First-principles data

HSE06 hybrid DFT gives Ga6AlAsSb6 (space group Imm2, no. 44) ([100] axis strained uniaxially by -0.5%) a calculated smallest direct gap of 0.884 eV, an energy relative to the unstrained cell of 0.207 meV/atom and a uniaxial stress, positive in tension of -0.476 GPa.
rev-vdW-DF2 gives tungstenite (WS2) (space group P63/mmc, no. 194) (1.5 GPa) a calculated smallest direct gap of 1.821 eV. Experimentally, WS2 (P63/mmc) at ambient pressure has a smallest direct gap of 1.98 eV (300 K, A exciton transition energy, exciton binding not added).